Calculated properties

crystal & case & method & remark & result \\
\hline
isolated C⁰–Bi⁰ atom pair & lowest electronic state found, the interaction energy over the bare nuclei's repulsion & scalar-relativistic r²SCAN & not checked against measurements & screening function at r = 0.2 Å 0.220; screening function at r = 0.25 Å 0.172; screening function at r = 0.3 Å 0.135; screening function at r = 0.35 Å 0.107; screening function at r = 0.4 Å 0.0862; screening function at r = 0.45 Å 0.0704 \\
isolated Ar⁰–Tc⁰ atom pair & lowest electronic state found, the interaction energy over the bare nuclei's repulsion & scalar-relativistic r²SCAN & not checked against measurements; r2SCAN's free Tc atom has a configuration that isn't the lowest in CCSD(T) & screening function at r = 2.6 Å 7.06e-05; screening function at r = 2.8 Å 3.75e-05; screening function at r = 3 Å 1.9e-05 \\
an isolated pair of neutral Mn and Hg atoms & lowest electronic state found, the interaction energy over the bare nuclei's repulsion & scalar-relativistic r²SCAN & not checked against measurements & screening function at r = 2.2 Å 9.74e-05; screening function at r = 2.4 Å 3.69e-05; screening function at r = 2.6 Å 6.84e-06; screening function at r = 2.8 Å -7.15e-06 \\
isolated K⁰–Ir⁰ atom pair & lowest electronic state found, the interaction energy over the bare nuclei's repulsion & scalar-relativistic r²SCAN & not checked against measurements; lacks spin-orbit coupling, which matters here & screening function at r = 1 Å 0.00661; screening function at r = 1.1 Å 0.00454; screening function at r = 1.2 Å 0.00311; screening function at r = 1.3 Å 0.00209; screening function at r = 1.4 Å 0.00138; screening function at r = 1.5 Å 0.000872 \\
isolated Sc⁰–Ta⁰ atom pair & lowest electronic state found, the interaction energy over the bare nuclei's repulsion & scalar-relativistic r²SCAN & not checked against measurements; lacks spin-orbit coupling, which matters here & screening function at r = 1 Å 0.00603; screening function at r = 1.1 Å 0.00414; screening function at r = 1.2 Å 0.00283; screening function at r = 1.3 Å 0.00188; screening function at r = 1.4 Å 0.00118; screening function at r = 1.5 Å 0.000696 \\
isolated S⁰–As⁰ atom pair & lowest electronic state found, the interaction energy over the bare nuclei's repulsion & scalar-relativistic r²SCAN & not checked against measurements & screening function at r = 0.2 Å 0.261; screening function at r = 0.25 Å 0.202; screening function at r = 0.3 Å 0.157; screening function at r = 0.35 Å 0.124; screening function at r = 0.4 Å 0.100; screening function at r = 0.45 Å 0.0832 \\
isolated Si⁰–Ti⁰ atom pair & lowest electronic state found, the interaction energy over the bare nuclei's repulsion & scalar-relativistic r²SCAN & not checked against measurements; r2SCAN's free Ti atom has a configuration that isn't the lowest in CCSD(T) & screening function at r = 0.8 Å 0.0317; screening function at r = 0.9 Å 0.0228; screening function at r = 1 Å 0.0158; screening function at r = 1.1 Å 0.0107; screening function at r = 1.2 Å 0.00727; screening function at r = 1.3 Å 0.00493 \\
isolated Kr⁰–Tc⁰ atom pair & lowest electronic state found, the interaction energy over the bare nuclei's repulsion & scalar-relativistic r²SCAN & not checked against measurements; r2SCAN's free Tc atom has a configuration that isn't the lowest in CCSD(T) & screening function at r = 1 Å 0.00865; screening function at r = 1.1 Å 0.00614; screening function at r = 1.2 Å 0.00439; screening function at r = 1.3 Å 0.00315; screening function at r = 1.4 Å 0.00226; screening function at r = 1.5 Å 0.00162 \\
isolated neutral Ar–Ar atom pair & lowest electronic state found, the interaction energy over the bare nuclei's repulsion & scalar-relativistic r²SCAN & this method missed its lab check on noble gases' repulsion below 80 eV & screening function at r = 0.45 Å 0.0996; screening function at r = 0.5 Å 0.0838; screening function at r = 0.6 Å 0.0621; screening function at r = 0.7 Å 0.0483; screening function at r = 0.8 Å 0.0370; screening function at r = 0.9 Å 0.0275 \\
an isolated pair of neutral C and In atoms & lowest electronic state found, the interaction energy over the bare nuclei's repulsion & scalar-relativistic r²SCAN & not checked against measurements & screening function at r = 1 Å 0.0113; screening function at r = 1.1 Å 0.00794; screening function at r = 1.2 Å 0.00543; screening function at r = 1.3 Å 0.00356; screening function at r = 1.4 Å 0.00216; screening function at r = 1.5 Å 0.00113 \\
isolated H⁰–I⁰ atom pair & lowest electronic state found, the interaction energy over the bare nuclei's repulsion & scalar-relativistic r²SCAN & not checked against measurements & screening function at r = 1.2 Å -6.28e-05; screening function at r = 1.3 Å -0.00308 \\
isolated H⁰–Se⁰ atom pair & lowest electronic state found, the interaction energy over the bare nuclei's repulsion & scalar-relativistic r²SCAN & not checked against measurements & screening function at r = 0.6 Å 0.0577; screening function at r = 0.7 Å 0.0384; screening function at r = 0.8 Å 0.0235; screening function at r = 0.9 Å 0.0124; screening function at r = 1 Å 0.00435; screening function at r = 1.1 Å -0.00140 \\